Computed values

Crystal  Space group  Theory  Result
TiV3B4  Pmm2  r2SCAN  mean Ti Bader volume 8.7 Å3; mean V Bader volume 9.3 Å3; mean B Bader volume 9.5 Å3
Y₈Ag₂Zn  C2/m, No. 12  r2SCAN  mean Y Bader volume 22.9 Å3; mean Ag Bader volume 41.2 Å3; mean Zn Bader volume 41.4 Å3
BSCCO-2212 (Bi2212)  Ccc2, No. 37  r2SCAN+U+rVV10  mean Sr Bader volume 16.5 Å3; mean Ca Bader volume 10.9 Å3; mean Bi Bader volume 24.9 Å3; mean Cu Bader volume 9.9 Å3; mean O Bader volume 14.1 Å3
Rb4HgCl6  R-3c  r2SCAN+rVV10  mean Rb Bader volume 27.5 Å3; mean Hg Bader volume 19.6 Å3; mean Cl Bader volume 33.6 Å3
Ca₄RhAu₃  R3̄m, No. 166  r2SCAN  mean Ca Bader volume 13.5 Å3; mean Rh Bader volume 30.4 Å3; mean Au Bader volume 31.9 Å3
Ba₂Au₆GeSb  C2/m, No. 12  r2SCAN  mean Ba Bader volume 27.4 Å3; mean Au Bader volume 26.2 Å3; mean Ge Bader volume 18.4 Å3; mean Sb Bader volume 27.3 Å3
VFeCu  Cmcm  r2SCAN  mean V Bader volume 10.4 Å3; mean Fe Bader volume 13.6 Å3; mean Cu Bader volume 13.0 Å3
Y₂NiSi₃  P6/mmm, No. 191  r2SCAN  mean Y Bader volume 15.4 Å3; mean Ni Bader volume 18.1 Å3; mean Si Bader volume 20.6 Å3
Sc₂VO₄(AsO₄)  I4̄m2, No. 119  r2SCAN  mean Sc Bader volume 8.3 Å3; mean V Bader volume 7.3 Å3; mean As Bader volume 7.5 Å3; mean O Bader volume 13.5 Å3
La6SiN4  Cmcm  r2SCAN  mean La Bader volume 22.5 Å3; mean Si Bader volume 33.9 Å3; mean N Bader volume 16.9 Å3
chromium mononitride (CrN)  Pmmn, No. 59  r2SCAN  mean Cr Bader volume 9.4 Å3; mean N Bader volume 13.0 Å3
Ag₂Au₂Zn₇  Imm2, No. 44  r2SCAN  mean Ag Bader volume 17.6 Å3; mean Au Bader volume 21.4 Å3; mean Zn Bader volume 13.5 Å3